First-principles data

| compound | space group | case | functional | result | expt. |
|---|---|---|---|---|---|
| aluminum arsenide (AlAs) | - | +1% axial strain along [001] at fixed cross-section | r2SCAN | average electron effective mass 0.32 m₀ | unstrained AlAs (zincblende, F-43m): electron mass = 0.35 m_e (X minimum) |
| ordered Ga0.5Al0.5Sb | P-4m2 | +1.5% isotropic strain within the (001) plane | LDA | V/N 28.5 Å3/atom | - |